Computed values

| Compound | Space group | Case | Theory | Remark | Surface energy [J/m²] |
|---|---|---|---|---|---|
| intermetallic Mg4IrPtAl2(11-20) slab | P-6m2, No. 187 | slab thickness = 8.6 Å | PET-OMat-S (machine-learned potential) | - | 1.19 |
| scandium iron silicide ScFeSi | I4/mmm, No. 139 | (100) surface plane, slab thickness = 7.7 Å | HISS | doubtful: it includes the strain energy of another functional's geometry | 1.21 |
| AgBGeO4 | I-4 | (100) surface, 12.1 Å film | MACE-MPA-0+D3(BJ) (machine-learned potential) | - | 1.23 |
| intermetallic PdIn2(010) slab | Fddd, No. 70 | slab thickness = 12.3 Å | HSE06 | doubtful: it includes the strain energy of another functional's geometry | 0.79 |
| intermetallic Ru2Rh2Co3(11-20) slab | R3m, No. 160 | slab thickness = 3.9 Å | r2SCAN | doubtful | 2.54 |
| yttrium tin telluride Y2SnTe4 | C2/m, No. 12 | (001) surface plane, slab thickness = 13.5 Å | HSE06 | doubtful: it includes the strain energy of another functional's geometry | 0.86 |
| HfAu5 | Cmmm | (010) surface, 18.1 Å film | HSE06 | doubtful: it includes the strain energy of another functional's geometry | 0.97 |
| nickel silicide Ni3Si4 | C2/m, No. 12 | (010) surface plane, slab thickness = 3.6 Å | MS1 | doubtful: it includes the strain energy of another functional's geometry | 1.69 |